We ran WC on Cd3In (Pm-3m, no. 221) (+1.6% biaxial strain parallel to (001)) (remark: without LO-TO splitting) and found that its ω_max(Γ) is 129 cm-1.

We ran GFN1-xTB (tight binding) on Si3Ge5 (P-43m, no. 215) (remark: without LO-TO splitting) and found that its ω_max(Γ) is 326 cm-1.